First-principles data

When C24H12Cl6 [P-1, no. 2] is calculated with HSE06+D3(BJ) (remark: doubtful), the directionally averaged hole effective mass (harmonic mean) is 3.774 mₑ. When K2Sb2SSe3 [P1, no. 1] (at 6 GPa) is calculated with DFT-r2SCAN, the directionally averaged hole effective mass (harmonic mean) is 0.578 mₑ. We ran DFT-r2SCAN on AgBC4PN3 [R3m] (-1.2% uniaxial strain along [11-20]) (remark: doubtful) and found that its directionally averaged hole effective mass (harmonic mean) is 2.166 mₑ. When an isolated sheet of ordered AlSe0.5S0.5 is calculated with LDA+SOC, the directionally averaged hole effective mass (harmonic mean) is 2.452 mₑ. When In6GaAlN8 [P3m1, no. 156] (+2.4% biaxial strain in the (0001) plane) is calculated with DFT-PBEsol (remark: doubtful: the gap is so narrow that the bands may be inverted), the directionally averaged hole effective mass (harmonic mean) is 0.427 mₑ. When PbMg2ZnTe4 [Pmm2, no. 25] is calculated with AM05 (remark: doubtful), the directionally averaged hole effective mass (harmonic mean) is 0.533 mₑ. When Rb3MnO4 [I-42m] is calculated with TM, the directionally averaged hole effective mass (harmonic mean) is 4.684 mₑ and the largest atomic spin magnetic moment is 1.579 μ_B. We ran LAK on Ag2AsOF5 [Imm2] (remark: doubtful) and found that its directionally averaged hole effective mass (harmonic mean) is 8.718 mₑ. When Cd4Mg3ZnS2Te6 [Cm, no. 8] (+1.5% shear strain between [010] and [100]) is calculated with DFT-r2SCAN, the directionally averaged hole effective mass (harmonic mean) is 0.353 mₑ, the E(ε) − E(0) is 0.280 meV atom⁻¹ and the tangential stress is 0.193 GPa. When BaAl4O7 [C2/c, no. 15] (+2.4% uniaxial strain along [001]) is calculated with DFT-PBEsol (remark: doubtful), the directionally averaged hole effective mass (harmonic mean) is 1.894 mₑ. We ran DFT-PBEsol on orthorhombic copper cadmium germanium sulfide (+1.6% uniaxial strain along [001]) and found that its directionally averaged hole effective mass (harmonic mean) is 0.301 mₑ, its E(ε) − E(0) is 1.741 meV atom⁻¹ and its uniaxial stress σ (positive in tension) is 1.887 GPa. When C5H4O3 [P21/c] (at 2 GPa) is calculated with vdW-DF2, the directionally averaged hole effective mass (harmonic mean) is 7.496 mₑ. We ran DFT-r2SCAN on ordered ZnS0.5Te0.5 [I-42d, no. 122] and found that its directionally averaged hole effective mass (harmonic mean) is 0.359 mₑ. We ran DFT-PBEsol on tin selenide [I4/m, no. 87] (-0.8% biaxial strain in the (001) plane) and found that its directionally averaged hole effective mass (harmonic mean) is 0.214 mₑ, its E(ε) − E(0) is 0.430 meV atom⁻¹ and its mean in-plane stress σ_∥ (positive = tensile) is -0.252 GPa. When unstrained SnSe (orthorhombic, Pnma) is measured, the hole mass is 0.15 m_e (density-of-states). We ran r2SCAN+D3(BJ)-ATM on C9H9ClN2O2 [P-1] (+2.4% biaxial strain in the (001) plane, other dimensions held) and found that its directionally averaged hole effective mass (harmonic mean) is 2.865 mₑ, its E(ε) − E(0) is 0.833 meV atom⁻¹ and its mean in-plane stress σ_∥ (positive = tensile) is 0.525 GPa. When SrAsH [R3m, no. 160] (+1.5% biaxial strain in the (0001) plane, other dimensions held) is calculated with r2SCAN-L, the directionally averaged hole effective mass (harmonic mean) is 0.308 mₑ, the median optical excitation energy is 4.363 eV, the E(ε) − E(0) is 2.238 meV atom⁻¹ and the mean in-plane stress σ_∥ (positive = tensile) is 1.304 GPa. When Sn3TeSe5 [R3, no. 146] is calculated with r2SCAN+D3(BJ), the directionally averaged hole effective mass (harmonic mean) is 0.711 mₑ. When ordered GaSe0.75S0.25 [P63mc, no. 186] (+1.2% uniaxial strain along [1-100]) is calculated with r2SCAN+D3(BJ), the directionally averaged hole effective mass (harmonic mean) is 0.351 mₑ, the E(ε) − E(0) is 0.972 meV atom⁻¹ and the uniaxial stress σ (positive in tension) is 1.183 GPa. When C2N2O [Cmce, no. 64] is calculated with mTASK (remark: doubtful), the directionally averaged hole effective mass (harmonic mean) is 2.450 mₑ. We ran DFT (LDA) on Bi3SbO2S4 [Cm, no. 8] (at 1.5 GPa) and found that its directionally averaged hole effective mass (harmonic mean) is 2.046 mₑ. When Al4BNP4 [R3m, no. 160] is calculated with DFT-r2SCAN, the directionally averaged hole effective mass (harmonic mean) is 0.427 mₑ. When Ge3STe2 [Cm, no. 8] is calculated with DFT-HSE06 (remark: doubtful), the directionally averaged hole effective mass (harmonic mean) is 0.226 mₑ. We ran DFT (LDA) on BaSr3SeTe3 [Amm2] (+1% biaxial strain in the (010) plane) and found that its directionally averaged hole effective mass (harmonic mean) is 0.374 mₑ. We ran rVV10 on C4H10N4O2 [P-1] (at 4 GPa) (remark: doubtful: the cell isn't fully relaxed) and found that its directionally averaged hole effective mass (harmonic mean) is 5.739 mₑ.